Computed values

Q: What does r2SCAN give for Dy3La2Ge4 [P21/c, No. 14] (remark: 4f moments left out)?
A: The net magnetization is 0.00 μB/atom.

Task: estimate the r2SCAN+rVV10 result for ZnHgCu2Br6 [C2, No. 5].
Answer: net magnetization 0.00 μB/atom

Task: estimate the r2SCAN result for CrMg4S5 [Cc, No. 9] (remark: the magnetic order is undecided).
Answer: net magnetization 0.40 μB/atom

Q: What does r2SCAN+rVV10 give for Bi2Pb3Te6 [C2/m, No. 12]?
A: The net magnetization is 0.00 μB/atom.

Q: What does r2SCAN+rVV10 give for NiGeS [Pca21, No. 29]?
A: The net magnetization is 0.00 μB/atom.

Q: What does r2SCAN give for Ga2InZn [P42/mnm, No. 136]?
A: The net magnetization is 0.00 μB/atom.

Q: What does r2SCAN+rVV10 give for ZnCdHg2S4 [I-42m, No. 121]?
A: The net magnetization is 0.00 μB/atom.

Q: What does r2SCAN+rVV10 give for Be4TeSe3 [I-42m]?
A: The net magnetization is 0.00 μB/atom.

Q: What does r2SCAN give for VCaLiO4 [I-4, No. 82]?
A: The net magnetization is 0.00 μB/atom.

Task: estimate the r2SCAN result for Na3Li9Ag6BiSb5 [P-4m2].
Answer: net magnetization 0.00 μB/atom

Task: estimate the r2SCAN result for Pd20Pm3As6 [Fm-3m, No. 225] (remark: 4f moments left out).
Answer: net magnetization 0.00 μB/atom

Task: estimate the r2SCAN result for Al4Ga2O9 [P63cm, No. 185].
Answer: net magnetization 0.00 μB/atom